First-principles data

P213 CoSi(100) on I41/amd Mo2N(001) by r2SCAN+rVV10 -> work of separation 3.72 J/m², shortest distance across 2.01 Å, contact potential 0.853 eV
PdSe2(001) deposited on SrTiO3(110) by r2SCAN+rVV10 -> work of separation 0.385 J/m², shortest distance across 2.96 Å, interface dipole -0.328 eV
Pnma Pt3Ge2(100) on Fm-3m Au(110), fit 2 by r2SCAN+rVV10 -> work of separation 2.37 J/m², shortest distance across 2.57 Å, contact potential 0.0268 eV
TaNi2(001) deposited on cubic C(100), fit 2 by r2SCAN+rVV10 (remark: this method failed a lab check: work of separation) -> work of separation 3.87 J/m²
FeP2(010) deposited on Ca4Sb2O(001) by r2SCAN+rVV10 -> work of separation 0.930 J/m², shortest distance across 2.77 Å, interface dipole 1.40 eV
MoGe2(101) deposited on AlInN2(010) [wurtzite (10-10)] by r2SCAN+rVV10 (remark: this method failed a lab check: work of separation) -> work of separation 2.84 J/m²
PtP2(110) deposited on orthorhombic CaSnO3(001), fit 2 by r2SCAN+rVV10 -> work of separation 1.94 J/m², shortest distance across 1.54 Å, interface dipole 0.781 eV
P63/mmc BaNiO3(10-10) on Immm Li2PdO2(001) by r2SCAN+rVV10 -> work of separation 1.20 J/m², shortest distance across 1.96 Å, interface dipole -1.33 eV
Zr5Si3(0001) deposited on Cu(100) by r2SCAN+rVV10 -> work of separation 3.51 J/m², shortest distance across 2.29 Å, contact potential -1.76 eV
P63/mmc LaSeF(10-12) on P63/mmc YSF(0001), fit 4 by r2SCAN+rVV10 -> work of separation 1.32 J/m², shortest distance across 2.30 Å, interface dipole -1.28 eV
Ta(110) deposited on TiN(100), fit 2 by r2SCAN+rVV10 -> work of separation 2.76 J/m², shortest distance across 2.22 Å, contact potential 2.10 eV
Ti2O(0001) deposited on SrMg2As2(0001) by r2SCAN+rVV10 (remark: this method failed a lab check: work of separation) -> work of separation 1.68 J/m²
NaScO2(10-14) deposited on SnO2(110) by r2SCAN+rVV10 -> work of separation 1.68 J/m², shortest distance across 2.06 Å, interface dipole -2.87 eV
Mo(110)/Al2O3(100) (β-gallia type) interface by r2SCAN+rVV10 (remark: this method failed a lab check: a work of adhesion's change between two substrates) -> work of separation 0.920 J/m², work of adhesion (at most twice the metal's surface energy) 0.922 J/m², contact angle 137 degrees
Co2MnSi(211) deposited on As2Te3(100) by r2SCAN+rVV10 (remark: this method failed a lab check: work of separation) -> work of separation 1.62 J/m²
Nb5Te4(110) deposited on GeSe(100) by r2SCAN+rVV10 (remark: this method failed a lab check: work of separation) -> work of separation 0.404 J/m²
MnPd(110) deposited on Au(110), fit 3 by r2SCAN+rVV10 -> work of separation 2.88 J/m², shortest distance across 2.62 Å, contact potential -0.927 eV
K(110)/Ti-terminated 312 MAX-structured Ti3AlC2(0001) interface by r2SCAN+rVV10 -> work of separation 1.05 J/m², work of adhesion (at most twice the metal's surface energy) 0.265 J/m², contact angle 0 degrees, spacing 3.37 Å
Pt(111) deposited on Nb3Au(111) by r2SCAN+rVV10 -> work of separation 5.26 J/m², shortest distance across 2.54 Å, contact potential 1.87 eV
Pt2Ge(10-11) deposited on body-centered cubic W(110), fit 2 by r2SCAN+rVV10 -> work of separation 4.33 J/m², shortest distance across 2.57 Å, contact potential 0.0904 eV
Fm-3m Ir(111) on P3121 AlAsO4(0001) by r2SCAN+rVV10 (remark: this method failed a lab check: work of separation) -> work of separation 1.08 J/m²
TiSi(210) deposited on tetragonal MoO2(100), fit 3 by r2SCAN+rVV10 -> work of separation 1.72 J/m², shortest distance across 1.69 Å, contact potential -1.70 eV
Ti2AlC(0001) deposited on InS(101) by r2SCAN+rVV10 (remark: this method failed a lab check: work of separation) -> work of separation 3.74 J/m²
As2Te3(100) deposited on RbDyS2(11-20), fit 2 by r2SCAN+rVV10 -> work of separation 0.257 J/m², shortest distance across 3.10 Å, interface dipole 0.396 eV